{"compound": "PtS2", "space_group": "P-3m1", "system": "Cl substituting for S, under -0.8% of biaxial strain in the (0001) plane, 1 in 18", "method": "PBE+D3(BJ)", "remark": "doubtful", "total spin magnetic moment of the cell [μ_B]": 0.455, "largest single-site spin moment (m_max) [μ_B]": 0.054}
{"compound": "InGaAlP3", "space_group": "P3m1", "method": "DFT-PBEsol", "lowest optical phonon frequency at Γ (imaginary shown as negative) [cm^-1]": 57.77}